Calculated properties

compound; symmetry; system; functional; result
intermetallic Nb2Mo5; Fmmm, orthorhombic; +2% uniaxial strain along [100]; PBEsol; "density of states within about 0.2 eV of the Fermi level 0.532 states/eV per atom; energy relative to the unstrained cell 6.419 meV/atom; uniaxial stress, positive in tension 6.778 GPa"
vanadium boride (V3B4); Immm, orthorhombic; -; PBEsol; density of states within about 0.2 eV of the Fermi level 0.409 states/eV per atom
Zr3CN2; P-3m1; -; PBE; density of states within about 0.2 eV of the Fermi level 0.298 states/eV per atom
HfMoC2; R-3m; -; PBE; "density of states within about 0.2 eV of the Fermi level 0.321 states/eV per atom; mean Fermi velocity 5.054 10⁵ m/s"
Si3C2; R3m, rhombohedral; -3% biaxial strain in the (0001) plane; rev-vdW-DF2; "density of states within about 0.2 eV of the Fermi level 0.119 states/eV per atom; energy relative to the unstrained cell 17.40 meV/atom; mean in-plane stress, positive in tension -8.707 GPa"
intermetallic CuSn4; Ccce, orthorhombic; -; WC; density of states within about 0.2 eV of the Fermi level 0.431 states/eV per atom
gold indium tin antimonide (AuIn2Sn2Sb); R3m, rhombohedral; -; PBEsol; density of states within about 0.2 eV of the Fermi level 0.415 states/eV per atom
zirconium aluminum carbide (Zr5Al2C3); R-3m, rhombohedral; +1% biaxial strain in the (0001) plane, other dimensions held; LDA; density of states within about 0.2 eV of the Fermi level 0.283 states/eV per atom
BaSrRuTiO6; F-43m, cubic; -; PBEsol; "density of states within about 0.2 eV of the Fermi level 0.276 states/eV per atom; spin polarisation near the Fermi level -61.36 %; largest spin moment on one atom 1.334 μB"
FeCuB8; C2/m; -; revPBE; density of states within about 0.2 eV of the Fermi level 0.209 states/eV per atom
intermetallic CuMg; Pm-3m, cubic; +2.25% shear strain between [001] and [110]; r2SCAN; "density of states within about 0.2 eV of the Fermi level 0.276 states/eV per atom; mean Fermi velocity 12.07 10⁵ m/s; energy relative to the unstrained cell 1.368 meV/atom; shear stress 1.414 GPa"
Ru2O3 (ruthenium(III) oxide); R-3c, rhombohedral; -; PBE; density of states within about 0.2 eV of the Fermi level 0.632 states/eV per atom